DFT results

Task: estimate the r2SCAN + spin-orbit coupling result for Zr6CrBi2 [P-62m].
Answer: orbital moment μ_L of Cr for spins parallel to the c axis -0.023 Bohr magnetons

Q: What does r2SCAN + spin-orbit coupling give for TiFeAl2 [No. 123]?
A: The orbital moment μ_L of Fe for spins parallel to the c axis is 0.063 Bohr magnetons, the orbital moment μ_L of Al for spins parallel to the c axis is -0.001 Bohr magnetons, the iron orbital moment m_orb for S ∥ a is 0.066 Bohr magnetons and the aluminum orbital moment m_orb for S ∥ a is -0.002 Bohr magnetons.

Task: estimate the r2SCAN + spin-orbit coupling result for MgRhPd6 [No. 123].
Answer: orbital moment μ_L of Rh for spins parallel to the c axis 0.093 Bohr magnetons and rhodium orbital moment m_orb for S ∥ a 0.129 Bohr magnetons

Task: estimate the r2SCAN + spin-orbit coupling result for Rb2TcBr6 [Fm-3m].
Answer: orbital moment μ_L of Tc for spins parallel to the c axis 0.030 Bohr magnetons and technetium orbital moment m_orb for S ∥ a 0.030 Bohr magnetons

Task: estimate the r2SCAN + spin-orbit coupling result for YMnInSe3 [Cmcm].
Answer: Mn orbital moment for magnetization along the b axis 0.022 Bohr magnetons and manganese orbital moment m_orb for S ∥ a 0.020 Bohr magnetons

Q: What does r2SCAN + spin-orbit coupling give for YCoSn [No. 12]?
A: The Co orbital moment for magnetization along [−0.23 0 1] is 0.056 Bohr magnetons and the Co orbital moment for magnetization along [0.71 0 1] is 0.042 Bohr magnetons.

Task: estimate the r2SCAN + spin-orbit coupling result for Fe3NiAs8 [No. 10].
Answer: Ni orbital moment for magnetization along [−0.30 0 1] 0.002 Bohr magnetons

Task: estimate the r2SCAN + spin-orbit coupling result for GaVSe3 [No. 11].
Answer: V orbital moment for magnetization along [−0.47 0 1] -0.015 Bohr magnetons

Q: What does r2SCAN + spin-orbit coupling give for Fe4Rh3Pt [No. 51]?
A: The Pt orbital moment for magnetization along the b axis is 0.113 Bohr magnetons and the platinum orbital moment m_orb for S ∥ a is 0.116 Bohr magnetons.

Q: What does r2SCAN + spin-orbit coupling give for NiPdCu2 [No. 123]?
A: The orbital moment μ_L of Ni for spins parallel to the c axis is 0.067 Bohr magnetons.

Task: estimate the r2SCAN + spin-orbit coupling result for NbMnSn4 [No. 180].
Answer: orbital moment μ_L of Mn for spins parallel to the c axis 0.037 Bohr magnetons and manganese orbital moment m_orb for S ∥ a 0.021 Bohr magnetons

Q: What does r2SCAN + spin-orbit coupling give for Rb2CrMoN4 [No. 146]?
A: The orbital moment μ_L of Cr for spins parallel to the c axis is -0.033 Bohr magnetons, the orbital moment μ_L of Mo for spins parallel to the c axis is -0.005 Bohr magnetons, the Cr orbital moment for magnetization along [1 0.08 0] is -0.031 Bohr magnetons and the Mo orbital moment for magnetization along [1 0.08 0] is -0.004 Bohr magnetons.

Task: estimate the r2SCAN + spin-orbit coupling result for Ni5RuZn4 [No. 123].
Answer: orbital moment μ_L of Ru for spins parallel to the c axis 0.016 Bohr magnetons and ruthenium orbital moment m_orb for S ∥ a 0.012 Bohr magnetons

Task: estimate the r2SCAN + spin-orbit coupling result for Fe2CoCuN [No. 123].
Answer: orbital moment μ_L of Cu for spins parallel to the c axis 0.011 Bohr magnetons and iron orbital moment m_orb for S ∥ a 0.066 Bohr magnetons

Task: estimate the r2SCAN + spin-orbit coupling result for CuCrSe2 [No. 160].
Answer: orbital moment μ_L of Cr for spins parallel to the c axis 0.001 Bohr magnetons and chromium orbital moment m_orb for S ∥ a -0.003 Bohr magnetons

Q: What does r2SCAN + spin-orbit coupling give for NbFeB3 [No. 63]?
A: The Nb orbital moment for magnetization along [1 0.16 0] is -0.001 Bohr magnetons, the Fe orbital moment for magnetization along [1 0.16 0] is 0.039 Bohr magnetons and the orbital moment μ_L of Nb for spins parallel to the c axis is 0.003 Bohr magnetons.